At the GLLB-SC level, ordered PbS0.5Te0.5 [Pmm2, #25] (-1.5% biaxial strain in the (100) plane) shows an electron band mass of 0.23 m0. According to PBEsol, KNaTiO3 [C2/c, #15] (+1.5% uniaxial strain along [010]) (remark: doubtful) has an electron band mass of 3.53 m0. At the PBE level, Y3Sc2AlN6 [Cm, #8] (remark: doubtful: the gap is so narrow that the bands may be inverted) shows an electron band mass of 0.20 m0. According to PBEsol, NaCuBr2 [R-3m] has an electron band mass of 0.24 m0. According to revTPSS, LaFeO3 [R3m] (remark: doubtful) has an electron band mass of 4.61 m0. According to r2SCAN, Ag3VO4 [C2/c] (+3% biaxial strain in the (001) plane, other dimensions held) (remark: doubtful) has an electron band mass of 2.16 m0. According to GLLB-SC, Mg2PBr [P-6m2, #187] (+1.5% shear strain between [1-100] and [11-20]) has an electron band mass of 0.33 m0. At the GLLB-SC level, ordered Sr0.5Ca0.5HfO3 [I-42m, #121] (-3.6% biaxial strain in the (001) plane) shows an electron band mass of 1.05 m0. According to r2SCAN+rVV10, InGa7Se8 [P3m1] has an electron band mass of 0.14 m0. According to LDA, ZnPbO2 [P4mm, #99] (-1% uniaxial strain along [100]) (remark: doubtful) has an electron band mass of 0.60 m0. According to GLLB-SC, Na2GeO3 [Cmc21, #36] (-1.5% biaxial strain in the (001) plane) has an electron band mass of 0.55 m0. At the LDA level, Rb2AgSb [Cmcm, #63] (+1.6% biaxial strain in the (100) plane) shows an electron band mass of 0.21 m0.